Computed values

## low-density non-crystalline InGaZnO4 (mass density 5.53 g/cm³), O atom (neighbours Ga at 1.91 Å (which has 5 O), In at 2.22 Å (5 O), In at 2.24 Å (5 O), In at 2.26 Å (5 O); 2.45 Å from the defect) at an O vacancy holding one H (charge +1; as H on metal; the missing O was bonded to 3 In and 1 Ga; nearest metals Ga at 1.9 Å, In at 2.5 Å, In at 2.5 Å, In at 2.6 Å and Ga at 3.3 Å)
r²SCAN ΔSCF results
remark: not checked against measurements; a learned potential made the glass; without the cell's charged background, about 0.2 eV higher per unit of positive charge
O 1s chemical shift in binding energy, referenced to the average of all O sites in the defect-free film: 0.39 eV

## alpha-quartz silicon(IV) oxide (space group P3221), hydrogen at an interstitial site (H_i), total spin moment of 0 μB in the +1 charge state and 1 μB in the 0 charge state
r²SCAN results
remark: a lower electronic state was found; one charge is never the lowest (negative U); one vibration describes it poorly; such values missed their lab check
mean number of phonons emitted (Huang–Rhys factor) on relaxing in charge state +1 from the charge 0 geometry: 55
effective mode energy in charge state +1, one-dimensional +1/0 configuration coordinate: 87 meV
effective mode energy in charge state 0, one-dimensional +1/0 configuration coordinate: 34 meV

## Si(111) terminated with one F per outermost Si atom, etch step (*Si)3SiF + CF2(g) → (*Si)2SiF-CF2-*Si (CF2 inserting into the Si-Si back bond), surface unit cell of 1.15 nm²
ωB97M-V//r²SCAN+rVV10 with a CCSD(T) cluster correction results
remark: not checked against measurements
ΔE_ads before reaction (negative if bound): -0.16 eV
reaction energy ΔE_r from the isolated reactants to the product: -0.90 eV

## β-trisilicon tetranitride (space group P63/m), magnesium incorporated on the silicon sublattice (MgSi), charge 0, spin 1, about Cs symmetry, nucleus: Mg with 4 N at 1.91 to 2.02 Å, part of the defect, 1.98 Å from the atom with the most spin
PBEsol on HSE06 geometries results
remark: the isotropic part lacks core polarization
isotropic HFCC of magnesium-25: 2.00 MHz
dipolar hyperfine constant b(²⁵Mg) with A∥ = a + 2b: -0.05 MHz